r2SCAN+rVV10 run on layered hexagonal phase of AlN containing calcium at 8.33% and silicon at 8.33% of the cation sites, constrained to stay flat, in-plane cell vectors of the wurtzite phase's (0001) plane scaled by -1% biaxial strain, one special quasi-random Al40Ca4Si4N48 cell finished: volume per cation site = 19.07 Å³, c/a ratio = 1.465, mean in-plane stress (positive if tensile) = -39.0 GPa